Computed values

Task: estimate the r²SCAN on HSE06 geometries result for Li incorporated on the Ga sublattice paired with Be incorporated on the Ga sublattice in beta-gallium oxide (C2/m) (charge -2, spin 1/2, on the Ga site with 4 O at a mean 1.84 Å and the Ga site with 6 O at a mean 2.00 Å, about C1 symmetry, nucleus: Be with 4 O at 1.63 to 1.74 Å, part of the defect, 1.69 Å from the atom with the most spin).
Answer: isotropic ⁹Be hyperfine coupling a 4.05 MHz, axial ⁹Be hyperfine coupling b (A∥ = a + 2b) -1.28 MHz, quadrupole coupling eQVzz/h of ⁹Be 0.53 MHz and net spin on the atom (in its Voronoi cell) -0.010 electrons